Calculations on the (010) facet of potassium cobalt chloride K2CoCl4 (#14) (Cl-terminated, with KCl beneath, from the bulk band edges) with r2SCAN+U+rVV10 yield an ionization potential of 7.08 eV. With r2SCAN+U+rVV10, we obtain for the (01-1) facet of indium chromium fluoride In2Cr3F8 (#2) (terminated by In (out of InF), with F, F, Cr, InF, F, Cr, F, F (out of InF) and Cr beneath, from the bulk band edges) an ionization potential of 4.53 eV.